Calculated properties

crystal; space group; system; functional; remark; result
MoW₂GeC₄; P3m1; -; PBEsol; -; theoretical band gap Eg 0.0 eV
NiCo₂RuSi₈; P4/mmm; (001) plane strained biaxially by +2%; r2SCAN; doubtful; energy difference ΔE with respect to the unstrained lattice 3.962 meV per atom
AgLaK₂I₆; P3̄m1; -; PET-MAD-S 1.6 (machine-learned potential); without LO-TO splitting; ω_max(Γ) 146 1/cm
PtRh₃Ir₂Ti₂; Fmmm; -; RPA@r2SCAN; -; enthalpy of formation -0.7 eV per atom
ordered HfTe₁.₅Se₀.₅; Cm; -; HSEsol; doubtful: it includes the strain energy of another functional's geometry; E_mix (ref. HfSe₂ and HfTe₂, both P3̄m1) 5.850 meV per atom
Pt₅W; P4/mmm; -; HISS; -; D(E) averaged from about 0.4 eV below to about 0.4 eV above EF 0.779 states/eV per atom
potassium hexafluoroaurate (KAuF₆); R3̄; -; PBEsol; doubtful: two programs disagree under PBEsol; electron effective mass m* 4.73 m_0
Sc₃YP₄; Pm3̄m; -; PBEsol; -; bulk modulus B 99 GPa
H₂AsPZrO₆; P3m1; -; HSE06+D3; -; maximum phonon frequency at Γ (simulation cell) 2533 1/cm
Zr₂Hf₂S₃Se₅; P3m1; -; r2SCAN+D3(BJ); -; electron effective mass m* 0.52 m_0
CaWO4; I41/a; -0.75% biaxial strain in the (001) plane; LDA; -; "energy difference ΔE with respect to the unstrained lattice 1.122 meV per atom; mean in-plane stress σ∥ (positive = tensile) -1.681 GPa"
Ni₄Y₂Si₂AsP; Amm2; -; rMS-RPBEl; -; enthalpy of formation -0.9 eV per atom
ordered Ga₀.₅In₀.₅S; R3̄m; -; r2SCAN+rVV10; doubtful: it includes the strain energy of another functional's geometry; enthalpy of formation -0.6 eV per atom
ZnMg₃Se₃Te; Pm; with the lattice vectors of Cd₃ZnSe₃Te; evGW0@r2SCAN; -; theoretical band gap Eg 3.3 eV
GaIr₃Lu₂; R3̄m; -; PBEsol; without LO-TO splitting; ω_max(Γ) 300 1/cm
Hf₃TaC₄; Pm3̄m; -; r2SCAN; -; "dimensionless electron–phonon coupling λel-ph 0.428; electron mean free path at 300 K 9.759 nm"
Mg3BN3; P4/mmm; -; HSE06; -; θD^el 687.3 K
AlCu₂BS₄; I4̄; (001) plane strained biaxially by +1.6%; HISS; -; lowest ω_opt(Γ) (< 0 if imaginary) 85.87 1/cm
Ca2AgIn; P4/mmm; -; MS0; -; D(E) averaged from about 0.2 eV below to about 0.2 eV above EF 0.621 states/eV per atom
gamma-Sr₂GeSe₄; -; (001) plane strained biaxially by -1.5%; PBEsol; -; "lowest ω_opt(Γ) (< 0 if imaginary) 38.83 1/cm; average high-frequency dielectric constant 6.622; orientationally averaged refractive index in the long-wavelength limit 2.573"
ZnAlAsSe; R3m; -1% biaxial strain in the (0001) plane; BEEF-vdW; -; mean atomic volume 24 Å^3/atom
CuMo₂Ti; F4̄3m; -; MACE-MPA-0 (machine-learned potential); -; lowest ω_opt(Γ) (< 0 if imaginary) 168.3 1/cm
InCuTi₂; P4/mmm; -; SevenNet-l3i5 (machine-learned potential); -; mean atomic volume 17 Å^3/atom
Co4As3PSeS3; R3; -; mBJ; -; theoretical band gap Eg 1.3 eV